Simulation summary

clean rhodium (111) surface, ordered monolayer of the phosphonic acid C12H24F3O3P (R-PO(OH)2 → RPO3H* + ½ H2, R = 12,12,12-trifluorododecyl); optB88-vdW on rev-vdW-DF2 geometries (remark: not checked against measurements; a small difference, which magnifies errors); reaction energy per added molecule (on going from 3.22 to 4.02 per nm², negative if favourable) -3.2 eV; reaction energy per added molecule (on going from 4.02 to 4.60 per nm², negative if favourable) -2.5 eV
clean iridium (111) surface, ordered monolayer of the phosphonic acid C11H25O4P (R-PO(OH)2 → RPO3H* + ½ H2, R = 11-hydroxyundecyl); BEEF-vdW on rev-vdW-DF2 geometries (remark: not checked against measurements; a thicker slab probably binds a little more strongly; a small difference, which magnifies errors); reaction energy per added molecule (on going from 3.93 to 4.49 per nm², negative if favourable) -1.1 eV; reaction energy per added molecule (on going from 4.49 to 5.24 per nm², negative if favourable) 0.9 eV
clean silver (111) surface, ordered monolayer of the alkyne C14H26 (R-C≡CH → RCC* + ½ H2, R = dodecyl); r2SCAN+rVV10 on rev-vdW-DF2 geometries (remark: not checked against measurements; a small difference, which magnifies errors); reaction energy per added molecule (on going from 3.97 to 4.63 per nm², negative if favourable) -1.4 eV; reaction energy per added molecule (on going from 4.63 to 5.56 per nm², negative if favourable) -1.0 eV